Simulation summary

SbVBi2I2 [P-6m2]; PBE+D3(BJ); theoretical density: 8.200 g/cm³; average nearest-neighbour interatomic distance: 3.034 Å; lattice parameter a: 3.707 Å; unit-cell parameter c: 14.37 Å; average distance from the V site to its 6 nearest neighbors: 2.867 Å
Zr2CN [#15]; PBEsol; theoretical density: 7.040 g/cm³; average nearest-neighbour interatomic distance: 2.299 Å; lattice parameter a: 6.520 Å; lattice constant b: 13.05 Å; unit-cell parameter c: 5.656 Å; β (conventional cell): 125.2 degrees
layered hexagonal scandium nitride; PBEsol; theoretical density: 3.727 g/cm³; average nearest-neighbour interatomic distance: 2.131 Å; lattice parameter a: 3.691 Å; unit-cell parameter c: 4.453 Å; average distance from the Sc site to its 4 nearest neighbors: 2.155 Å [expt.: ScN (phase not stated): density 4.21 g/cm³ (theoretical density, cubic)]
Li2Bi2SO3 [#44]; r2SCAN+D3(BJ); theoretical density: 5.679 g/cm³; average nearest-neighbour interatomic distance: 2.235 Å; lattice parameter a: 4.488 Å; lattice constant b: 4.550 Å; unit-cell parameter c: 14.66 Å; d_avg (Li site to first-shell neighbours): 2.228 Å
ZrSi3O8 [#143]; PBE; theoretical density: 2.224 g/cm³; average nearest-neighbour interatomic distance: 1.653 Å; unit-cell parameter c: 9.201 Å; average distance from the Zr site to its 4 nearest neighbors: 1.957 Å
AlTaC2 [#123]; PBEsol; theoretical density: 9.294 g/cm³; average nearest-neighbour interatomic distance: 2.176 Å; lattice parameter a: 3.078 Å; unit-cell parameter c: 4.375 Å; average distance from the Al site to its 6 nearest neighbors: 2.180 Å
AgNiSb2 [#164]; PBE; theoretical density: 8.073 g/cm³; average nearest-neighbour interatomic distance: 2.686 Å; lattice parameter a: 4.173 Å; unit-cell parameter c: 5.594 Å; average distance from the Ag site to its 8 nearest neighbors: 2.909 Å
WTi2VO8 [#47]; PBE; theoretical density: 5.869 g/cm³; average nearest-neighbour interatomic distance: 1.969 Å; lattice parameter a: 2.924 Å; lattice constant b: 6.598 Å; unit-cell parameter c: 6.724 Å; average distance from the Ti site to its 6 nearest neighbors: 1.985 Å